First-principles data

When the neutral O self-interstitial (Oᵢ) in Li₂NbO₆Ta (R3) (40-atom cell, from the pure elements) is calculated with PBE (remark: doubtful: it includes the strain energy of another functional's geometry), the ΔE_f is 1.97 eV. We ran PET-OMAD-S (machine-learned potential) on a neutral Hg antisite on the Zn site (Hg_Zn) (site 3 of 3) in Hg₂S₅Zn₃ (Cm) (30-atom cell, from the pure elements) and found that its ΔE_f is 1.25 eV. We ran r²SCAN on a neutral Ge vacancy (next to 3 Si and 1 Sn) in Sn2GeSi (P3m1) (32-atom cell, from the pure elements) and found that its ΔE_f is 1.96 eV. We ran PBEsol on a neutral N interstitial defect (Nᵢ) in Al₂Cu (P3̄m1) (27-atom cell, Cu-rich) (remark: doubtful) and found that its ΔE_f is -0.01 eV. When the neutral Si self-interstitial (Siᵢ) in diamond cubic Si (Fd3̄m) (32-atom cell, from the pure elements) is calculated with PBEsol, the ΔE_f is 3.34 eV. When a neutral vacancy on the Cu sublattice (V_Cu) in CuIn₂LiSe₄ (I4̄) (32-atom cell, from the pure elements) is calculated with PET-OMAD-S (machine-learned potential), the ΔE_f is 0.67 eV. When a neutral W-on-Mo antisite (site 2 of 2) in WMo3Te8 (P-6m2) (36-atom cell, from the pure elements) is calculated with PET-OMat-S (machine-learned potential) (remark: doubtful: it includes the strain energy of another functional's geometry), the ΔE_f is 0.59 eV. We ran LDA on a neutral As antisite on the In site (As_In) (site 1 of 3) in As₂In₆P₃Sb (P4̄m2) (24-atom cell, from the pure elements) (remark: doubtful: it includes the strain energy of another functional's geometry) and found that its ΔE_f is 1.82 eV. When a neutral Sb-on-Te antisite (3-fold site) in a sheet of AsSbSTe2 (under +1.6% of biaxial strain in its plane, 35-atom cell, from the pure elements) is calculated with PBE+D3 (remark: doubtful: it includes the strain energy of another functional's geometry), the ΔE_f is 0.49 eV. When a neutral H interstitial in wurtzite AlP (P63mc) (36-atom cell, Al-rich) is calculated with r²SCAN (remark: doubtful: it includes the strain energy of another functional's geometry), the ΔE_f is 2.28 eV. When a neutral O vacancy (site 7 of 8) in MgCd3Zn4O8 (P3m1) (48-atom cell, from the pure elements) is calculated with MACE-MPA-0 (machine-learned potential), the ΔE_f is 5.12 eV. When the neutral Si self-interstitial (Siᵢ) in C₃Si₁₃ (Pm) (32-atom cell, Si-rich) is calculated with PBE, the ΔE_f is 2.86 eV. When the neutral Be self-interstitial (Beᵢ) in alpha-BeO₄S (30-atom cell, from the pure elements) is calculated with PBEsol+D3 (remark: doubtful: it includes the strain energy of another functional's geometry), the ΔE_f is -0.11 eV. We ran PBE+D3(BJ) on a neutral vacancy on the Se sublattice (V_Se) (site 2 of 4) in MoSSe (P3m1) (36-atom cell, from the pure elements) and found that its ΔE_f is 2.83 eV. We ran PW91 on a neutral Mg-on-Sn antisite (6-fold site) in Mg2Sn2As3 (R3m) (28-atom cell, from the pure elements) (remark: doubtful: it includes the strain energy of another functional's geometry) and found that its ΔE_f is -0.97 eV. We ran PBE on a neutral Nb vacancy in B-Nb2O5 (C2/c) (28-atom cell, O-rich) (remark: doubtful) and found that its ΔE_f is 7.42 eV.